DFT results

According to SevenNet-0 (machine-learned potential), the (11-20) surface of Ni2Au3CuSn6 (space group P-31m) (10.7 Å film) has a surface formation energy of 0.49 J m⁻².
At the SevenNet-0 (machine-learned potential) level, orthorhombic Fe₆Ga₄Si₅Ge₃ (space group Amm2) shows a transverse elastic wave velocity in the polycrystal of 2.251 km/s and an elastic Debye temperature θD of 320.6 K.
At the TASK level, a Bi dopant on a Sn site (Bi_Sn) (6-fold site) in rhombohedral Sn₄SbP₂ (space group R3̄m) (1 in 16) shows a density of states within about 0.4 eV of the Fermi energy of 0.257 states/eV per atom.
According to DFT (PBEsol), trigonal FeCoNi₂ (space group P3̄m1) has a magnetization M of 1.35 μB per atom.
According to DFT (PBEsol), a neutral Fe vacancy defect (Vac_Fe) (site 1 of 2) in hexagonal LuFe₂ (space group P6₃/mmc) (36-atom cell, Fe-rich) has an E_form of 2.44 eV.
At the optB86b-vdW level, Ta substituting for Sb (next to 6 Se) in Sb2Se2Te (space group R3m) (1 in 14) (remark: doubtful: it includes the strain energy of another functional's geometry) shows a substitution energy of 0.01 eV.
At the DFT (PBEsol) level, a cubic TiAs(001) slab (space group P2₁3) (5.0 Å film) shows a work function φ of 4.55 eV.
At the hybrid DFT (HSE06) level, monoclinic Pd₆AuSb₂ (space group C2/m) shows a computed band gap of 0.00 eV.
According to DFT (r2SCAN), the (001) surface of Cd2CuP2O8 (space group P-1) (6.5 Å film) has a largest local magnetic moment (spin contribution) of 0.692 Bohr magnetons.
According to hybrid DFT (HSE06), monoclinic SnSO₅ (space group C2/c) has a formation energy per atom of -1.50 eV atom⁻¹.
According to DFT (r2SCAN), a Ni dopant on a Li site (Ni_Li) (3-fold site) in anticotunnite Li₂O (1 in 32) has a net spin magnetization integrated over the cell of 1 Bohr magnetons and a largest local magnetic moment (spin contribution) of 0.930 Bohr magnetons.
According to hybrid DFT (HSE06), a neutral Al vacancy in ScFeAl2 (space group P4/mmm) (32-atom cell, from the pure elements) (remark: doubtful: it includes the strain energy of another functional's geometry) has an E_form of 0.31 eV.